[r2SCAN+D3(BJ)] ordered Hf0.75Zr0.25S1.75Se0.25 (space group No. 156): lowest photon energy hν with α ≥ 10 μm⁻¹ = 2.077 eV, reflectance R at λ = 589 nm = 36.10 %, refractive index at a wavelength of 589 nm = 3.935, k at 589 nm = 0.526, refractive index at a wavelength of 193 nm = 2.422, k at 193 nm = 1.800
[r²SCAN] MgGa2SnO6 (space group R3): lowest photon energy hν with α ≥ 10 μm⁻¹ = 4.453 eV, reflectance R at λ = 589 nm = 10.70 %, refractive index at a wavelength of 589 nm = 1.972, k at 589 nm = 0.000, refractive index at a wavelength of 193 nm = 2.174, k at 193 nm = 0.427
[PBEsol] SrCu2GeO4 (space group No. 154): lowest photon energy hν with α ≥ 10 μm⁻¹ = 2.171 eV, reflectance R at λ = 589 nm = 21.45 %, refractive index at a wavelength of 589 nm = 2.647, k at 589 nm = 0.422, refractive index at a wavelength of 193 nm = 2.009, k at 193 nm = 0.980
[r2SCANh] AlB3N3P (space group P-6m2): lowest photon energy hν with α ≥ 10 μm⁻¹ = 3.166 eV, reflectance R at λ = 589 nm = 19.70 %, refractive index at a wavelength of 589 nm = 2.596, k at 589 nm = 0.023, refractive index at a wavelength of 193 nm = 2.352, k at 193 nm = 1.023
[PBEsol] BaCu2Se2 (space group Pnma), +3% biaxial strain in the (001) plane: lowest photon energy hν with α ≥ 10 μm⁻¹ = 1.775 eV, reflectance R at λ = 589 nm = 36.00 %, refractive index at a wavelength of 589 nm = 3.825, k at 589 nm = 0.790, refractive index at a wavelength of 193 nm = 1.931, k at 193 nm = 2.153
[r²SCAN] HfRuFeGe (space group No. 216): lowest photon energy hν with α ≥ 10 μm⁻¹ = 1.183 eV, reflectance R at λ = 589 nm = 53.82 %, k at 589 nm = 2.406, refractive index at a wavelength of 193 nm = 1.741
[HSE06] ordered Ba0.5Sr0.5O2 (space group No. 12): lowest photon energy hν with α ≥ 10 μm⁻¹ = 5.824 eV, reflectance R at λ = 589 nm = 8.766 %, refractive index at a wavelength of 589 nm = 1.841, k at 589 nm = 0.000, refractive index at a wavelength of 193 nm = 2.089, k at 193 nm = 0.321
[LAK] Li9NTe3 (space group No. 221): lowest photon energy hν with α ≥ 10 μm⁻¹ = 4.207 eV, reflectance R at λ = 589 nm = 16.72 %, refractive index at a wavelength of 589 nm = 2.383, k at 589 nm = 0.000, refractive index at a wavelength of 193 nm = 2.057, k at 193 nm = 2.259
[EV93] molybdic oxide-II, +3% shear strain between [100] and [010]: lowest photon energy hν with α ≥ 10 μm⁻¹ = 3.116 eV, reflectance R at λ = 589 nm = 22.09 %, refractive index at a wavelength of 589 nm = 2.774, k at 589 nm = 0.000, refractive index at a wavelength of 193 nm = 1.638, k at 193 nm = 0.956; vs lab value: unstrained MoO3 (Pnma): refractive index = 2.3
[MN12-SX] MgHfF6 (space group No. 163): lowest photon energy hν with α ≥ 10 μm⁻¹ = 10.57 eV, reflectance R at λ = 589 nm = 2.902 %, refractive index at a wavelength of 589 nm = 1.411, k at 589 nm = 0.000, refractive index at a wavelength of 193 nm = 1.479, k at 193 nm = 0.000
[AM05] LaBi2O4Cl (space group No. 123): lowest photon energy hν with α ≥ 10 μm⁻¹ = 3.504 eV, reflectance R at λ = 589 nm = 20.33 %, refractive index at a wavelength of 589 nm = 2.640, k at 589 nm = 0.066, refractive index at a wavelength of 193 nm = 1.890, k at 193 nm = 1.998
[evGW0@r2SCAN] SiAsS3 (space group No. 12): lowest photon energy hν with α ≥ 10 μm⁻¹ = 3.003 eV, reflectance R at λ = 589 nm = 26.70 %, refractive index at a wavelength of 589 nm = 3.139, k at 589 nm = 0.000, refractive index at a wavelength of 193 nm = 1.525, k at 193 nm = 1.499
[PBEsol] Mg2AlBiO6 (space group No. 146): lowest photon energy hν with α ≥ 10 μm⁻¹ = 2.348 eV, reflectance R at λ = 589 nm = 21.46 %, refractive index at a wavelength of 589 nm = 2.690, k at 589 nm = 0.289, refractive index at a wavelength of 193 nm = 2.478, k at 193 nm = 0.300
[mBJ] ordered YTa0.5Nb0.5O4 (space group No. 3): lowest photon energy hν with α ≥ 10 μm⁻¹ = 5.122 eV, reflectance R at λ = 589 nm = 12.36 %, refractive index at a wavelength of 589 nm = 2.084, k at 589 nm = 0.000, refractive index at a wavelength of 193 nm = 2.568, k at 193 nm = 0.837
[PBEsol] Rb2GeBr3Cl2I (space group No. 1), Cm order with 40% unlike pairs: lowest photon energy hν with α ≥ 10 μm⁻¹ = 4.711 eV, reflectance R at λ = 589 nm = 12.77 %, refractive index at a wavelength of 589 nm = 2.048, k at 589 nm = 0.318, refractive index at a wavelength of 193 nm = 2.153, k at 193 nm = 0.968
[HSE12s] α-PbO2-type SnO2 (space group Pbcn): lowest photon energy hν with α ≥ 10 μm⁻¹ = 5.253 eV, reflectance R at λ = 589 nm = 9.841 %, refractive index at a wavelength of 589 nm = 1.914, k at 589 nm = 0.000, refractive index at a wavelength of 193 nm = 2.148, k at 193 nm = 0.318; vs lab value: SnO2 (rutile, P42/mnm): refractive index = 2 (approximate)